{"formula": "CaMn2Bi2", "sg": "P21/m, #11", "xc": "DFT-r2SCAN", "Mn–Bi nearest-neighbor distance [Å]": 2.77, "Ca–Bi nearest-neighbor distance [Å]": 3.23}
{"formula": "Ca2AgAl7", "sg": "P4mm, #99", "xc": "DFT-r2SCAN", "Ag–Al nearest-neighbor distance [Å]": 2.55, "first-neighbor distance r(Al–Al) [Å]": 2.57, "Ca–Al nearest-neighbor distance [Å]": 3.23, "Ca–Ag nearest-neighbor distance [Å]": 3.24}
{"formula": "Rb2NiMnS4", "sg": "Fddd, #70", "xc": "r²SCAN+rVV10", "Mn–S nearest-neighbor distance [Å]": 2.18, "Ni–S nearest-neighbor distance [Å]": 2.20, "Rb–S nearest-neighbor distance [Å]": 3.40}
{"formula": "La6GeAs3S2", "sg": "C2/m", "xc": "r²SCAN+rVV10", "La–S nearest-neighbor distance [Å]": 3.01, "La–As nearest-neighbor distance [Å]": 3.02, "La–Ge nearest-neighbor distance [Å]": 3.03}